With HSE06+D3(BJ), we obtain for C<sub>7</sub>H<sub>3</sub>IN<sub>4</sub> (space group #4) (under an applied pressure of 1.5 GPa) a computed smallest direct gap of 3.526 eV and a hole effective mass (harmonic mean over directions) of 1.450 m_e.